First-principles data

Formula; Case; Method; Remark; (0/+) charge transition level below the CBM [eV]; (-/0) charge transition level below the CBM [eV]; (0/+) charge transition level above the VBM [eV]; (-/0) charge transition level above the VBM [eV]
N on O's site in amorphous InGaZnO4; at an O site originally bonded to Ga at 1.92 Å, Zn at 2.00 Å, Ga at 2.11 Å, In at 2.25 Å; DD-PBE0; "a learned potential made the glass; not checked against measurements, and a related check on crystals missed; a single hole may be bound too weakly; one site in one model"; 1.29; 1.55; 2.07; 1.81